O vacancy near the HfO₂/SiO₂/Si₀.₇₅Ge₀.₂₅(001) interface (Si₀.₇₅Ge₀.₂₅ strained to Si), 2.6 Å into the amorphous SiO2 from interface 1, the upper (001) face of Si0.75Ge0.25 against SiO2, total charge 0, reaction: among the atoms of Si-Si + a free H atom, a step that breaks Si-H and forms Si-Si and Si-H / RPBE (remark: one path at one site in one model; not checked against measurements) / final-state energy vs. neutral site plus a gas-phase H atom: -2.43 eV